gas-phase proton-transfer reaction Zn(CH3)2 + HI → Zn(CH3)I + CH4 / ωB97M-V//ωB97X-D3(BJ) / Eckart tunneling factor at the highest transition state (100 °C): 1.6 / Eckart tunneling factor at the highest transition state (200 °C): 1.3 / Eckart tunneling factor at the highest transition state (300 °C): 1.2 / Eckart tunneling factor at the highest transition state (400 °C): 1.1
bare Co(0001) slab, reaction [C2H3O2]* + Ru(tmm)(CO)3 → [C2H3O2]Ru(tmm)(CO)2* + CO (Ru(tmm)(CO)3 = tricarbonyl(trimethylenemethane)ruthenium) at a full inhibitor layer of acetic acid (bound by AcOH → C2H3O2* + ½ H2; 6.8 per nm²), 1.47 nm² cell / rev-vdW-DF2//r²SCAN+rVV10 (remark: not checked against measurements; from a constrained structure, not a true saddle) / transition-state energy (relative to the separated reactants): 1.77 eV / activation barrier (from the adsorbed state): 2.19 eV
RuSc2Si2 in C2/m, no. 12, r2SCAN structure, axes b < c < a / r²SCAN + Boltzmann transport with a constant relaxation time (remark: this method missed its lab check on Hall coefficients for a constant mean free path; a component's sign depends on the scattering that is assumed; so anisotropic that a polycrystal's value can lie far from the mean) / ordinary weak-field Hall coefficient at 295 K (negative if electron-like) (averaged over directions): 6.89 ×10⁻¹⁰ m³/C
Mg on the Si site at the Σ11 (113)[1-10] symmetric tilt grain boundary in fluorite CoSi2, substituting for Si 2.4 Å from the boundary plane, one solute atom per 0.94 nm² / r2SCAN (remark: not checked against measurements) / segregation energy from a substitutional site in bulk CoSi2 (negative if bound): -0.93 eV